formula, symmetry, case, functional, remark, result
Al2 Au2 Th1, P4/nmm, -, r2SCAN+D3(BJ)-ATM, -, density of states N(E) averaged over approximately EF ± 0.4 eV 0.374 states/eV per atom
Chevrel-phase BaMo6S8, -, -, DFT (LDA), -, density of states N(E) averaged over approximately EF ± 0.4 eV 0.493 states/eV per atom
Co3 Nb2 Ta1, P4/mmm, "Zr at the Nb position, 1 out of 8", DFT-r2SCAN, -, density of states N(E) averaged over approximately EF ± 0.4 eV 0.473 states/eV per atom; near-EF spin polarization 45.74 %; total magnetization of the cell 21.78 Bohr magnetons; max. atomic spin moment ms 1.691 Bohr magnetons
CsMn2P2, I4/mmm, "K substituting for Cs, 1 in 5", DFT (LDA), -, density of states N(E) averaged over approximately EF ± 0.4 eV 0.776 states/eV per atom; near-EF spin polarization -54.51 %; total magnetization of the cell 16.58 Bohr magnetons; max. atomic spin moment ms 1.637 Bohr magnetons
Al3 Hf2, Fdd2, -, DFT-PBEsol, -, density of states N(E) averaged over approximately EF ± 0.4 eV 0.516 states/eV per atom
C4 Ge3 Si7, R3m, -, DFT (LDA), -, density of states N(E) averaged over approximately EF ± 0.4 eV 0.209 states/eV per atom
Ge1 Pd6 Si2, P31m, "As at the Si position, 1 out of 6", DFT-PBEsol, -, density of states N(E) averaged over approximately EF ± 0.4 eV 0.198 states/eV per atom
TaWS3Se, P3m1, "Nb substituting for Ta, 25% Nb", PBE+D3(BJ), -, density of states N(E) averaged over approximately EF ± 0.4 eV 0.351 states/eV per atom
Ge2 Mo1 Si2 W1, Cmmm, "Sb at the Ge position, 1 out of 12", DFT-r2SCAN, -, density of states N(E) averaged over approximately EF ± 0.4 eV 0.160 states/eV per atom
Ge2 Hf1 Si2 Ti1, F222, -, DFT-PBEsol, -, density of states N(E) averaged over approximately EF ± 0.4 eV 0.335 states/eV per atom
YSc2N3, I4/mmm, -, DFT-PBE, -, density of states N(E) averaged over approximately EF ± 0.4 eV 0.039 states/eV per atom
hexagonal PtSn, -, "neutral O at an interstitial site, 32-atom host supercell", MS2, -, density of states N(E) averaged over approximately EF ± 0.4 eV 0.364 states/eV per atom
CuAl7, C2/m, -, DFT-PBEsol, -, density of states N(E) averaged over approximately EF ± 0.4 eV 0.376 states/eV per atom
Cu1 O4 Sn3, P4mm, "Ga at the Cu position, 1 out of 4", DFT (LDA), -, density of states N(E) averaged over approximately EF ± 0.4 eV 0.132 states/eV per atom
CrB-type CaSi, -, -, r2SCAN+D3(BJ), "doubtful: the average over energy may be far from the value at the Fermi level itself, and can even change the other way", density of states N(E) averaged over approximately EF ± 0.4 eV 0.352 states/eV per atom
Al4 Ta1 Ti1, Amm2, -, AM05, -, density of states N(E) averaged over approximately EF ± 0.4 eV 0.434 states/eV per atom